Computed values

r²SCAN gives rhombohedral Zn3PtMg2 (R-3m) an E_f of -0.48 eV/atom.

LDA predicts that tetragonal ordered In0.5Al1.5Ru (P4/mmm) has an E_f of -0.42 eV/atom.

LDA predicts that rhombohedral ordered Mg0.75Zn0.25Se (R-3m) has an E_f of -1.00 eV/atom.

r²SCAN-L gives IrRhP2S2 (P21) an E_f of -0.79 eV/atom.

RPA@r²SCAN gives WNi2 (P6/mmm) an E_f of 0.02 eV/atom.

r²SCAN gives monoclinic HgAg2SiSTe3 (Cm) an E_f of -0.21 eV/atom.

optB86b-vdW predicts that trigonal Os2SrO6 (P-31m) has an E_f of -1.62 eV/atom.

PBEsol predicts that tetragonal Ru2ZrSi2 (I4/mmm) has an E_f of -0.81 eV/atom.